DFT results

We ran PBEsol on a V(Nb)⁰ center (site 1 of 2) in TiNbN2 in P2/m, monoclinic (24-atom supercell, elemental reference states) and found that its defect formation enthalpy ΔHf is 1.77 eV.
When a N(O) center in Ca4Bi2O in I4/mmm, tetragonal (1-in-5 replacement) is calculated with HSE06 (remark: doubtful: it includes the strain energy of another functional's geometry), the substitutional energy is 4.61 eV.